At the LAK on r2SCAN geometries level, a Ga atom (bonded to 4 O; 2.36 Å from the defect) at interstitial H (charge -1; as a hydroxyl; nearest metals Ga at 2.4 Å, Ga at 2.6 Å, Ga at 2.8 Å, Ga at 2.9 Å and Ga at 3.1 Å) in amorphous Ga-Zn-O with Ga:Zn = 2:1 (remark: such values missed their lab check; a learned potential made the glass; metals trap two of the electrons) shows a quadrupole interaction constant C_Q of the ⁷¹Ga nucleus of -13.3 MHz. According to r2SCAN, a Ga atom (bonded to 4 O; 2.63 Å from the defect) at interstitial H (charge -1; as a hydroxyl; nearest metals Zn at 2.4 Å, Zn at 2.4 Å, Ga at 2.6 Å, In at 2.7 Å and Ga at 3.0 Å) in amorphous InGaZnO_x (In/Ga/Zn molar ratio 1/3/6) (remark: such values missed their lab check; a learned potential made the glass; metals trap two of the electrons, and in HSE06 such forms are almost never as stable as charge +1; includes a lasting rearrangement of the glass) has a quadrupole interaction constant C_Q of the ⁷¹Ga nucleus of -6.3 MHz and an EFG asymmetry parameter η of 0.57. According to LAK on r2SCAN geometries, a Ga atom (bonded to 4 O; 3.89 Å from the defect) at an O vacancy holding one H (charge +1; as H on metal; the missing O was bonded to 2 Ga; nearest metals Ga at 1.8 Å, Ga at 2.4 Å, Zn at 2.7 Å, Ga at 2.9 Å and Zn at 3.0 Å) in amorphous InGaZnO_x (In/Ga/Zn molar ratio 1/4/1) (remark: such values missed their lab check; a learned potential made the glass) has a quadrupole interaction constant C_Q of the ⁷¹Ga nucleus of 9.5 MHz. At the LAK on r2SCAN geometries level, a Ga atom (bonded to 5 O; to 4 O without the defect; 3.47 Å from the defect) at an O vacancy holding one H (charge -1; as H on metal; the missing O was bonded to 3 Ga; nearest metals Ga at 1.8 Å, Ga at 1.8 Å, Ga at 1.9 Å, Zn at 3.6 Å and Ga at 3.6 Å) in amorphous Ga-Zn-O with Ga:Zn = 5:1 (remark: such values missed their lab check; a learned potential made the glass; metals trap two of the electrons) shows a quadrupole interaction constant C_Q of the ⁷¹Ga nucleus of -8.9 MHz. At the LAK on r2SCAN geometries level, a Ga atom (neighbours O at 1.81, 1.83, 1.86 and 1.87 Å; nearest metal Ga at 3.02 Å; 2.45 Å from the defect) at interstitial H (charge +1; as a hydroxyl; nearest metals Ga at 2.4 Å, Ga at 2.5 Å, Ga at 2.6 Å, Ga at 3.0 Å and Ga at 3.4 Å) in amorphous In-Ga oxide (In:Ga = 1:5) (remark: such values missed their lab check; a learned potential made the glass) shows a quadrupole interaction constant C_Q of the ⁷¹Ga nucleus of 14.9 MHz and an EFG asymmetry parameter η of 0.83. At the HSE06 on r2SCAN geometries level, a Ga atom (bonded to 5 O at 1.83 to 2.22 Å) in amorphous In-Ga-Zn oxide (In:Ga:Zn = 2:3:1) (defect-free, quenched sample 3) (remark: such values missed their lab check; a learned potential made the glass) shows a quadrupole interaction constant C_Q of the ⁷¹Ga nucleus of -19.3 MHz. According to LAK on r2SCAN geometries, a Ga atom (bonded to 6 O; 3.47 Å from the defect) at an O vacancy with one H 2.9 Å away (charge -1; as H on metal; the missing O was bonded to 3 Ga; the metals nearest to the vacant site are Ga at 1.3 Å, Ga at 1.6 Å, Ga at 2.6 Å, Ga at 3.5 Å and Ga at 3.5 Å) in amorphous Ga2O3 (remark: such values missed their lab check; a learned potential made the glass; metals trap two of the electrons) has a quadrupole interaction constant C_Q of the ⁷¹Ga nucleus of -7.6 MHz. At the HSE06 on r2SCAN geometries level, a Ga atom (bonded to 4 O at 1.81 to 1.86 Å) in amorphous In-Ga-Zn oxide (In:Ga:Zn = 1:1:2) (defect-free, quenched sample 7) (remark: such values missed their lab check; a learned potential made the glass) shows a quadrupole interaction constant C_Q of the ⁷¹Ga nucleus of 10.0 MHz.